Simulation summary

GGA-PBEsol run on rhombohedral YCaSe2 (space group R-3m, no. 166), point defect P_Se, 1 out of 14 finished: energy of substitution = 0.38 eV
GGA-PBEsol run on orthorhombic AlGaCuHf (space group Pmmm, no. 47), point defect In_Ga, 1 out of 8 finished: energy of substitution = 0.81 eV
BEEF-vdW run on VRuFePt (space group Pmmm), Au substituting for Pt, 1 in 8 (remark: doubtful: it includes the strain energy of another functional's geometry) finished: energy of substitution = 1.07 eV
HSE run on cubic Al2Mo3C (space group P4132, no. 213), point defect Nb_Mo, 1 out of 12 (remark: doubtful: the cells may differ in a second way, such as a distortion that only some of them made, so their differences needn't come from the stated change) finished: energy of substitution = -1.04 eV
r²SCAN run on orthorhombic RhTiAs (space group Pnma, no. 62), point defect Hf_Ti, 1 out of 8 finished: energy of substitution = -0.21 eV
DFT-LDA run on trigonal MoNb2Se2Te4 (space group P3m1, no. 156), point defect S_Se (site 1 of 2), 1 out of 8 (remark: doubtful: it includes the strain energy of another functional's geometry) finished: energy of substitution = -0.30 eV
HSE run on rhombohedral Al2CaB2O7 (space group R32, no. 155), point defect Ge_Al, 1 out of 8 finished: energy of substitution = 6.40 eV
SCAN+rVV10 run on orthorhombic ZrSc2BaO6 (space group Pmn21, no. 31), point defect Pb_Ba, 1 out of 4 (remark: doubtful: it includes the strain energy of another functional's geometry) finished: energy of substitution = 4.21 eV
r²SCAN+SOC run on cubic K2FrAs (space group Fm-3m, no. 225), point defect Cs_K, 1 out of 16 (remark: doubtful: it includes the strain energy of another functional's geometry) finished: energy of substitution = 0.17 eV
HSE run on trigonal InPd3Hf2 (space group P-3m1, no. 164), point defect Al_In, 1 out of 6 finished: energy of substitution = -0.41 eV
rev-vdW-DF2 run on IrGe4 (space group P3121), Cd substituting for Ge (site 2 of 3), 1 in 24 (remark: doubtful: it includes the strain energy of another functional's geometry) finished: energy of substitution = 0.84 eV
HSE run on orthorhombic AgIr3La2Sb4 (space group C222, no. 21), point defect Ga_Sb (site 3 of 3), 1 out of 12 (remark: doubtful: it includes the strain energy of another functional's geometry) finished: energy of substitution = 0.45 eV
PET-OMat-S (machine-learned potential) run on hexagonal Ag5Eu (space group P6/mmm, no. 191), point defect Hf_Eu, 1 out of 6 finished: energy of substitution = 2.50 eV
GGA-PBEsol run on tetragonal NiCuYBaO5 (space group P4mm, no. 99), point defect Fe_Cu, 1 out of 4 (remark: doubtful) finished: energy of substitution = -2.00 eV
optB88-vdW run on La2Ir3PdAl4 (space group P-4m2), Pt substituting for Pd, 1 in 4 (remark: doubtful: it includes the strain energy of another functional's geometry) finished: energy of substitution = -0.54 eV
MACE-MPA-0 (machine-learned potential) run on L11-ordered CuAu, point defect Ni_Au, 1 out of 16 finished: energy of substitution = 0.08 eV